First-principles data

When F-site Br (Br_F) in fluorite calcium difluoride is calculated with DD-RSH-CAM (remark: this charge state isn't settled), the distance from the Br atom to its nearest neighbour, Ca (charge -1) is 2.67 Å, the displacement of the Br atom from the lattice site (charge -1) is 0.27 Å, the distance from the Br atom to its nearest neighbour, Ca (charge -2) is 2.67 Å and the displacement of the Br atom from the lattice site (charge -2) is 0.36 Å.